Calculated properties

orthorhombic CaAs2 in Pna2_1
functional: DFT-r2SCAN
ΔHf: -0.73 eV per atom

SbHPOBr3F6 in Pnma
functional: r2SCAN+rVV10
ΔHf: -1.77 eV per atom

rhombohedral CrIn3O6 in R-3
functional: DFT-r2SCAN
ΔHf: -1.98 eV per atom

BaCa2O3 in P-3m1
functional: DFT-r2SCAN
ΔHf: -2.99 eV per atom